Simulation summary

InTlAl3Sb5 [#44] | TM | average electron effective mass: 0.04 m₀
barium gallate [#88] | EV93 | average electron effective mass: 0.35 m₀
CaBiO2I [#63] | MS1 | average electron effective mass: 0.58 m₀
potassium hexabromohafnate [#12] | DFT (LDA) (remark: doubtful) | average electron effective mass: 1.55 m₀
NaGaSe2 [#122] | TASK | average electron effective mass: 0.44 m₀
H4SnNI3 [#146] | rVV10 | average electron effective mass: 0.65 m₀
AgGaSe2O8 [#12] | DFT-PBEsol | average electron effective mass: 0.41 m₀
Rb2HfCl4Br2 [#87] | DFT-PBEsol (remark: doubtful) | average electron effective mass: 1.72 m₀
Sc2S2Te [Immm] | DFT (r2SCAN) | average electron effective mass: 0.72 m₀
Ag4OSe [P4mm] | r²SCAN+D3(BJ) (remark: doubtful: it relaxed to a cell whose proportions differ from the given one's by over 8%) | average electron effective mass: 0.19 m₀
Lu2BiAsO8 [C2] | DFT-PBEsol | average electron effective mass: 0.44 m₀
Na2ZnSiSe2S2 [#5] | DFT-PBEsol | average electron effective mass: 0.24 m₀
BiSbAlS4I [Cm] | HSE06+D3(BJ) (remark: doubtful) | average electron effective mass: 0.39 m₀
Ca2CN2O [#166] | DFT-PBEsol | average electron effective mass: 0.77 m₀
PdPtSn2S8 [P-1] | DFT-PBEsol | average electron effective mass: 0.57 m₀
RbNaTe [#129] | TASK | average electron effective mass: 0.31 m₀